Calculated properties

MACE-MPA-0 (machine-learned potential) run on Sb2InP3 in P-6m2 finished: softest optical mode frequency at q = 0 (negative if unstable) = 57.38 cm-1